compound, system, functional, remark, result
amorphous SiO2 with 4.1 OH per nm², "band of the N-C stretch of CH2 bonded to C and N (mixed with the N-C stretch of CH3 bonded to N; skeletal bend at Hf bonded to three N and O; one mode per cell) at the reacting site before the step O-H* + O-Hf(NEtMe)3* → (O)2Hf(NEtMe)2* + HNEtMe (earlier: Hf(NEtMe)4 binds at O-H and loses NEtMe as HNEtMe), 1.5 nm² cell", r2SCAN+rVV10, "one small patch, and a learned potential made the glass", mean length of the stretching bonds 1.459 Å; Cartesian force constant between the bond's two atoms (along the bond) 18.5 eV/Å²; share of the named motion in the band 18 %
otherwise H-covered Si(001)-2×1, "band of the antisymmetric Si-H stretch of SiH3 bonded to Ge (2 modes per cell) at the reacting site after the step SiH3CH3(g) → SiH3* + CH3* (at neighbouring atoms of two dimers in one row (bare Ge and bare Ge)), 2.4 nm² cell", r2SCAN+rVV10, the product may have lower forms, mean length of the stretching bonds 1.485 Å; Cartesian force constant between the bond's two atoms (along the bond) 16.7 eV/Å²